First-principles data

Formula & Symmetry & Case & Method & Remark & Result \\
\hline
h-boron nitride & - & H interstitial adjacent to a B-on-N antisite defect, at the measured lattice, charge 0, spin 1/2, about Cs symmetry, nucleus: N with 3 B at 1.43 to 1.46 Å, 2.55 Å from the atom with the most spin, mean of 2 alike & PBEsol on HSE06 geometries & - & ¹⁴N isotropic hyperfine coupling constant 3.34 MHz; ¹⁴N dipolar HFCC A_dip (A∥ = A_iso + 2A_dip) 1.51 MHz; C_Q(¹⁴N) -0.59 MHz; N↑ − N↓ in the atom's Voronoi cell 0.026 electrons \\
β-Si3N4 & P63/m & Pd on Si's site, charge +1, spin 1/2, about Cs symmetry, nucleus: N with 2 Si at 1.75 Å and 1 Pd at 1.98 Å, 1.98 Å from the atom with the most spin & DD-PBE0 on HSE06 geometries & - & ¹⁴N isotropic hyperfine coupling constant 2.35 MHz; ¹⁴N dipolar HFCC A_dip (A∥ = A_iso + 2A_dip) 8.59 MHz; C_Q(¹⁴N) 4.09 MHz; N↑ − N↓ in the atom's Voronoi cell 0.132 electrons \\
cubic diamond (carbon) & - & substitutional N adjacent to substitutional Mg, charge +1, spin 1, about C3v symmetry, nucleus: N with 3 C at 1.49 Å and 1 Mg at 1.80 Å, part of the defect, 3.02 Å from the atom with the most spin & r2SCAN on HSE06 geometries & in a test radical the isotropic part was over 25% off the all-electron value & ¹⁴N isotropic hyperfine coupling constant -1.49 MHz; ¹⁴N dipolar HFCC A_dip (A∥ = A_iso + 2A_dip) -0.02 MHz \\
wurtzite AlN & P63mc & Pt on Al's site, charge +1, spin 1, about C3v symmetry, nucleus: N with 3 Al at 1.94 Å and 1 Pt at 2.03 Å, 2.03 Å from the atom with the most spin & HSE06 & - & ¹⁴N isotropic hyperfine coupling constant 0.54 MHz; ¹⁴N dipolar HFCC A_dip (A∥ = A_iso + 2A_dip) -1.07 MHz; C_Q(¹⁴N) 4.87 MHz; quadrupole asymmetry parameter 0.00; N↑ − N↓ in the atom's Voronoi cell 0.032 electrons; N_s↑ − N_s↓ in the atom's PAW sphere 0.001 electrons \\
GaN (gallium mononitride) & - & F interstitial adjacent to Mn substituting for Ga, charge +1, spin 1, about Cs symmetry, nucleus: N with 1 Mn at 1.91 Å and 3 Ga at 1.94 to 2.06 Å, 1.91 Å from the atom with the most spin & r2SCAN on HSE06 geometries & may be spin-contaminated; in a test radical the isotropic part was over 25% off the all-electron value & ¹⁴N isotropic hyperfine coupling constant -2.91 MHz; ¹⁴N dipolar HFCC A_dip (A∥ = A_iso + 2A_dip) -2.99 MHz \\
cubic Y2O3 & Ia-3 & N on O's site next to Si on Y's site, charge +3, spin 1/2, on the Y site with 6 O at a mean 2.28 Å, about C1 symmetry, nucleus: N with 1 O at 1.38 Å, 1 Si at 1.81 Å and 1 Y at 2.48 Å, part of the defect and with the most spin & PBEsol on HSE06 geometries & - & ¹⁴N isotropic hyperfine coupling constant 21.0 MHz; ¹⁴N dipolar HFCC A_dip (A∥ = A_iso + 2A_dip) 34.5 MHz; C_Q(¹⁴N) -4.99 MHz; N↑ − N↓ in the atom's Voronoi cell 0.671 electrons \\
alpha-Al2O3 & R-3c & Hf on Al's site next to N on O's site, charge +1, spin 1/2, about C1 symmetry, nucleus: N with 3 Al at 1.91 to 2.06 Å and 1 Hf at 2.16 Å, part of the defect and with the most spin & PBEsol on HSE06 geometries & - & ¹⁴N isotropic hyperfine coupling constant 18.0 MHz; ¹⁴N dipolar HFCC A_dip (A∥ = A_iso + 2A_dip) 33.5 MHz; C_Q(¹⁴N) 5.26 MHz; N↑ − N↓ in the atom's Voronoi cell 0.723 electrons \\
sinoite (disilicon dinitride oxide) & - & Bi substituting for Si, charge 0, spin 1/2, about C1 symmetry, nucleus: N with 2 Si at 1.70 to 1.71 Å and 1 Bi at 2.10 Å, 3.35 Å from the atom with the most spin & HSE06 & - & ¹⁴N isotropic hyperfine coupling constant 19.6 MHz; ¹⁴N dipolar HFCC A_dip (A∥ = A_iso + 2A_dip) 4.89 MHz; C_Q(¹⁴N) -2.54 MHz; quadrupole asymmetry parameter 0.62; N↑ − N↓ in the atom's Voronoi cell 0.086 electrons; N_s↑ − N_s↓ in the atom's PAW sphere 0.008 electrons \\
quartz (silicon(IV) oxide) & P3₂21 & N substituting for O adjacent to Hf substituting for Si, charge +1, spin 1, about C1 symmetry, nucleus: N with 1 Si at 1.81 Å and 1 Hf at 2.33 Å, part of the defect and with the most spin & HSE06 & - & ¹⁴N isotropic hyperfine coupling constant 22.6 MHz; ¹⁴N dipolar HFCC A_dip (A∥ = A_iso + 2A_dip) -22.1 MHz; C_Q(¹⁴N) -4.76 MHz; quadrupole asymmetry parameter 0.03; N↑ − N↓ in the atom's Voronoi cell 1.844 electrons; N_s↑ − N_s↓ in the atom's PAW sphere 0.040 electrons \\
4H-carborundum & - & N substituting for C adjacent to Cl substituting for C, 4H polytype, charge +1, spin 1/2, on the hexagonal site of C and the hexagonal site of C, about C1 symmetry, nucleus: N with 3 Si at 1.75 to 1.78 Å, part of the defect, 5.06 Å from the atom with the most spin & PBEsol on HSE06 geometries & - & ¹⁴N isotropic hyperfine coupling constant 0.23 MHz; ¹⁴N dipolar HFCC A_dip (A∥ = A_iso + 2A_dip) 0.07 MHz; C_Q(¹⁴N) -1.89 MHz; N↑ − N↓ in the atom's Voronoi cell 0.002 electrons \\
zircon-type ZrSiO₄ & - & N substituting for O adjacent to N substituting for O, charge -1, spin 1/2, about C1 symmetry, nucleus: N with 1 Si at 1.66 Å and 2 Zr at 2.04 to 2.19 Å, part of the defect, 2.76 Å from the atom with the most spin & HSE06 & this charge is never the stable one & ¹⁴N isotropic hyperfine coupling constant 10.6 MHz; ¹⁴N dipolar HFCC A_dip (A∥ = A_iso + 2A_dip) 6.65 MHz; C_Q(¹⁴N) 1.03 MHz; quadrupole asymmetry parameter 0.55; N↑ − N↓ in the atom's Voronoi cell 0.128 electrons; N_s↑ − N_s↓ in the atom's PAW sphere 0.005 electrons \\
hafnon (hafnium(IV) silicate) & - & N substituting for O adjacent to N substituting for O, charge +1, spin 1/2, about C1 symmetry, nucleus: N with 1 N at 1.37 Å, 1 Si at 1.76 Å and 2 Hf at 2.25 to 2.39 Å, part of the defect, 1.37 Å from the atom with the most spin & DD-PBE0 on HSE06 geometries & a lower, rearranged state exists & ¹⁴N isotropic hyperfine coupling constant 11.5 MHz; ¹⁴N dipolar HFCC A_dip (A∥ = A_iso + 2A_dip) 12.5 MHz; C_Q(¹⁴N) 4.34 MHz; N↑ − N↓ in the atom's Voronoi cell 0.232 electrons \\